Calculated properties

formula, system, theory, remark, result
amorphous SiO2 with 4.1 OH per nm², "surface O atom (bonded to Si, and to Al of the adsorbate; 0.6 Å below the adsorbate-free surface's top heavy atom; one of 2 alike) beside the adsorbed product of the step O-H* + O-AlBr2* → (O)2AlBr* + HBr (earlier: AlBr3 monomer binds at O-H and loses Br as HBr), coverage 0.69 per nm²", r2SCAN+rVV10, "one small patch, and a learned potential made the glass; the surface is metastable, as it has a lower form; the product may have lower forms", bond length O-Si 1.61 Å; bond length O-Al (to the adsorbate) 1.73 Å
"OH/H-terminated Si(100)-(2×1) (one of each per dimer, all OH on the same side of the dimer row)", "O atom (bonded to 2 Si of the surface) of reacted SOCl2 (split into Cl2S (with no bond to the surface) and O (on Si)), coverage 0.85 per nm²", r2SCAN+rVV10, "the surface is metastable, as it has a lower form; other products may be lower", bond length O-Si (to the surface) 1.65 Å; height above the adsorbate-free surface's top heavy atom -0.9 Å